Simulation summary

When NbRuZn2 (space group P4/mmm) is calculated with PET-MAD-S 1.6 (machine-learned potential), the bulk modulus is 159 GPa.
We ran rVV10 on magnesium zinc chloride (MgZn₂Cl₆) (space group C2/m) and found that its bulk modulus is 27 GPa.
We ran DFT (PBEsol) on lanthanum yttrium tin selenide (LaYSnSe) (space group R3m) and found that its bulk modulus is 62 GPa.
We ran PET-OMat-S (machine-learned potential) on Ag1 Sb1 Sn2 (space group P4/mmm) and found that its bulk modulus is 51 GPa.